Calculated properties

Crystal  Case  Theory  Remark  Result
HCN(a) → CN(a) + H(a) on the Ru(10-11) facet  -  r2SCAN+rVV10//rev-vdW-DF2  not checked against measurements  ΔEr (each adsorbed species calculated separately) -0.49 eV
reaction AlH(Cp)* → AlH* + (Cp)* on Al-terminated γ-TiAl(110)  -  optB88-vdW//rev-vdW-DF2  this method puts whole depositions too far uphill  ΔEr (each adsorbed species calculated separately) 0.23 eV
reaction SiI* → I* + Si* on Si-terminated ZrSi2(021) (axes c < a < b)  -  r2SCAN+rVV10//rev-vdW-DF2  not checked against measurements  ΔEr (each adsorbed species calculated separately) -0.59 eV
otherwise clean Si(001)-2×1, with its top layer of Ge  reaction AsH* → As* + H* (decomposition of an adsorbed fragment; the group's H moves to a surface Ge atom that is two bonds from its site) bridging the two atoms of one dimer (Ge and Ge), 2.36 nm² surface cell  r2SCAN+rVV10  not checked against measurements  reaction energy 0.22 eV
amorphous Si₄₀C₄₄H₆₀ (SiC:H, [H] = 42 at.%)  reaction Si-Si + HCl → Si-Cl + H-Si of one molecule with one Si-Si bond, at one 2.39 Å bond picked as typical, with the attacked Si bonded to 2 C and 2 Si, and the leaving Si to 1 H, 2 C and 1 Si at angles of 98°, 116° and 116° to the bond  r2SCAN+rVV10  this method missed its lab check on reaction energies; the glass is a bond-switching model  ΔEr with respect to the isolated gas molecule and the empty glass host (exothermic if < 0) -0.58 eV
CH₂NH₂(a) → CHNH₂(a) + H(a) on the Mo(321) facet  -  RPBE//rev-vdW-DF2  not checked against measurements  ΔEr (each adsorbed species calculated separately) -0.09 eV
surface reaction Ir(cyclo[C(CHCH₃)CHCHCHCH])(cod)(ads) → Ir(cod)(ads) + cyclo[C(CHCH₃)CHCHCHCH](ads) on Ir(211)  cod: 1,5-cyclooctadiene  rev-vdW-DF2  this method puts whole depositions too far uphill  ΔEr (each adsorbed species calculated separately) -1.27 eV
the reaction CH3F* → CH3* + F* on Al-terminated Al3Ti(110)  -  rev-vdW-DF2  not checked against measurements  ΔEr (each adsorbed species calculated separately) -1.85 eV
methylated amorphous SiO₂ with 2.8 × 10¹⁴ Si-CH₃/cm² and 1.4 × 10¹⁴ OH/cm² (SiOCH model)  reaction O-H* + Zr(NMe2)4 → O-Zr(NMe2)3* + HNMe2 (Zr(NMe2)4 = tetrakis(dimethylamido)zirconium), 1.45 nm² surface unit cell  rev-vdW-DF2//r2SCAN+rVV10  not checked against measurements; one patch of a glass that a learned potential made; the slab may have a lower form  ΔE, separated reactants → adsorbed products -2.16 eV; reaction energy from the separated reactants to the separated products -1.53 eV; E_des of the gaseous product 0.63 eV
loss of one H atom from adsorbed CH₃NC to the Al/Ir-terminated IrAl(110) surface, leaving CH₂NC* and H*  -  RPBE//rev-vdW-DF2  not checked against measurements  ΔEr (each adsorbed species calculated separately) 0.72 eV
a-Si₃N₄ with 4.3 NH₂/nm² and 4.3 NH/nm²  reaction [CH3O3S]* + MoCl5 → Cl* + [CH3O3S]MoCl4 at a full inhibitor layer of methanesulfonic acid (bound by MeSO3H + NH2* → CH3SO3* + NH3; 3.4 per nm²), less one molecule per cell,, 1.16 nm² surface unit cell  rev-vdW-DF2//r2SCAN+rVV10  not checked against measurements; its edge-sharing tetrahedra may be unusually reactive; one patch of a glass that a learned potential made; the slab has a lower form  ΔE, separated reactants → adsorbed products -0.07 eV; reaction energy from the separated reactants to the separated products 0.42 eV
dissociation of adsorbed CH₃CH₂C into adsorbed CH₃CHC and adsorbed H on the Si-terminated (021) surface of C49-TiSi₂ (indexed with a < c < b)  -  r2SCAN+rVV10//rev-vdW-DF2  not checked against measurements  ΔEr (each adsorbed species calculated separately) 0.30 eV
bond scission in SiH₂Cl* yielding SiH₂* + Cl* on Si-terminated HfSi(210) (axes chosen so that b < c < a)  -  RPBE//rev-vdW-DF2  not checked against measurements  ΔEr (each adsorbed species calculated separately) -0.49 eV
hydrogen-terminated silicon (111) with one Si-H bond per top-layer atom  etch step (*Si)3Si• + Cl2(g) → (*Si)3SiCl + Cl(g) (the dangling bond taking Cl from Cl2), 1.15 nm² supercell  HSE06-D3(BJ)//r2SCAN+rVV10  not checked against measurements; other bonds change too; without the halogen atom's spin-orbit coupling  reaction energy from separated reactants to separated products -1.67 eV; reaction energy before product desorption (relative to isolated reactants) -3.22 eV
otherwise H-covered Si(001)-2×1, with one C atom in the nearest like top site that isn't bonded to the site  reaction Ge2H6(g) → GeH3* + GeH3* (dissociative adsorption) at the two atoms of one dimer (bare Si and bare Si), 2.36 nm² cell  rev-vdW-DF2//r2SCAN+rVV10  not checked against measurements; other bonds change too; the product isn't quite the equation's  reaction energy from separated reactants to product -1.39 eV
bare Rh(111) facet  reaction C5H5* → C5H4* + H* (ligand's decomposition on a metal; following CpH → C5H5* + H), surface cell area 0.99 nm²  RPBE//r2SCAN+rVV10  not checked against measurements; its electronic state is in doubt; r2SCAN+rVV10's magnetism here may be an artefact  net energy change on reaction, ΔE 0.74 eV
loss of one H atom from adsorbed CH₃CHCH₃ to the Co/Si-terminated CoSi(100) surface, leaving CH₃CCH₃* and H*  -  rev-vdW-DF2  not checked against measurements  ΔEr (each adsorbed species calculated separately) 0.29 eV
AlN(0001) surface terminated by NH₂ on three quarters of the top Al and by NH₃ on the remaining quarter  reaction N-H* + Ru(EtCp)(NC4H4) → N-Ru(EtCp)* + pyrrole (Ru(EtCp)(NC4H4) = (ethylcyclopentadienyl)(pyrrolyl)ruthenium), 1.00 nm² surface unit cell  optB88-vdW//r2SCAN+rVV10  not checked against measurements; other bonds change too; the polar slab has an unscreened field  ΔE, separated reactants → adsorbed products 0.40 eV; reaction energy from the separated reactants to the separated products 1.09 eV; E_des of the gaseous product 0.68 eV
reaction HCl* → Cl* + H* on Ni/Si-terminated NiSi(111) precovered with 3.5 Cl per nm²  1.16 nm² surface supercell  optB88-vdW//rev-vdW-DF2  not checked against measurements; the layer rearranges into a higher form than its reference, and a lower one may exist  ΔEr (each adsorbed species calculated separately) -0.86 eV
the reaction Pt(CH3)3(Cp)* → Pt(cyclo[CCHCHCHCH])(CH3)3* + H* on Si-terminated PtSi(011) (axes b < a < c)  -  r2SCAN+rVV10//rev-vdW-DF2  this method puts whole depositions too far uphill  ΔEr (each adsorbed species calculated separately) -1.93 eV
Ge(100)-(2×1), with one H on each dimer atom  reaction Ge-H* + SnCl4 → Ge-Cl* + SnHCl3, 1.28 nm² cell  r2SCAN+rVV10  not checked against measurements  ΔE, separated reactants → adsorbed products -0.40 eV; reaction energy from the separated reactants to the separated products -0.05 eV; E_des of the gaseous product 0.35 eV
the reaction SiClI3* → SiI3* + Cl* on Si-terminated tetragonal WSi2(112)  -  RPBE//rev-vdW-DF2  not checked against measurements; an adsorbate has partly split  ΔEr (each adsorbed species calculated separately) -1.42 eV
bond cleavage in (CH₃)₃CNH₂* yielding (CH₃)₃CNH* and H* on the Mo/N-terminated (001) facet of β-phase Mo₂N  -  optB88-vdW//rev-vdW-DF2  not checked against measurements  ΔEr (each adsorbed species calculated separately) -0.18 eV
Ta₂O₅ (amorphous)  reaction Ta-O + HF → Ta-F + H-O of one molecule with one Ta-O bond, lowest value found among bonds of this type  PBE0-D3(BJ) on r2SCAN+rVV10 geometries  the same calculation in r2SCAN+rVV10 missed its lab check on reaction energies; a learned potential made the glass; the search is unsure in glasses with a metal; the attacked bond doesn't fully break  ΔEr with respect to the isolated gas molecule and the empty glass host (exothermic if < 0) -1.14 eV
reaction cyclo[C(CH3)CH2CH2CHCH]* → MeCpH* + H* on Sc/Si-terminated ScSi(010) (axes c < a < b)  MeCpH: 1-methylcyclopentadiene  optB88-vdW//rev-vdW-DF2  not checked against measurements; the program warned about an electronic state  ΔEr (each adsorbed species calculated separately) 0.04 eV
H-elimination step cyclo[C(CHCH)CHCHCHCH]* → cyclo[C(CCH)CHCHCHCH]* + H* on a CoAl(110) slab with Al/Co termination  -  RPBE//rev-vdW-DF2  not checked against measurements  ΔEr (each adsorbed species calculated separately) -0.24 eV
formation of Ti(NH₂)* and HN(CH₃)₂* from Ti(HN(CH₃)₂)(NH₂)* on TiN(100) terminated by both N and Ti atoms  -  rev-vdW-DF2  this method puts whole depositions too far uphill  ΔEr (each adsorbed species calculated separately) 0.41 eV
Hf₂Si₂O₅N₂ (amorphous)  reaction Si-O + HF → Si-F + H-O of one molecule with one Si-O bond, lowest value found among bonds of this type  r2SCAN+rVV10  this method missed its lab check on reaction energies; a learned potential made the glass; the search is unsure in glasses with a metal; the attacked bond doesn't fully break  ΔEr with respect to the isolated gas molecule and the empty glass host (exothermic if < 0) -1.03 eV
reaction cyclo[CH2CH2CH2CHCHCH]* → chd* + H* on Si-terminated Mo3Si(110)  chd: 1,3-cyclohexadiene  RPBE//rev-vdW-DF2  not checked against measurements  ΔEr (each adsorbed species calculated separately) 0.67 eV
reaction Ta(N(CH3)2)N* + H* → TaN* + HN(CH3)2* on N-terminated ε-TaN(10-11)  -  RPBE//rev-vdW-DF2  this method puts whole depositions too far uphill  ΔEr (each adsorbed species calculated separately) 1.10 eV
reaction Al(Me-amd)Cl2* → AlCl2* + Me-amd* on Al-terminated θ-CuAl2(001)  Me-amd: N,N'-dimethylacetamidinate  r2SCAN+rVV10//rev-vdW-DF2  this method puts whole depositions too far uphill  ΔEr (each adsorbed species calculated separately) 0.29 eV
AlH₂(N(CH₃)₃)* → AlH(N(CH₃)₃)* + H* on Al/Ni-terminated NiAl(110)  -  RPBE//rev-vdW-DF2  this method puts whole depositions too far uphill  ΔEr (each adsorbed species calculated separately) -0.03 eV